Computed values

rVV10 predicts that InGe₂SbSe₅ (space group P3m1) has a formation energy of -0.29 eV per atom.
HSE06 predicts that YCuNiP2 (space group I-4m2) has a formation energy of -0.92 eV per atom.
PBEsol gives CdSnSe₂ (space group P4̄m2) a formation energy of -0.32 eV per atom.
BLYP predicts that PdTiGe (space group Pnma) (remark: doubtful: it includes the strain energy of another functional's geometry) has a formation energy of -0.52 eV per atom.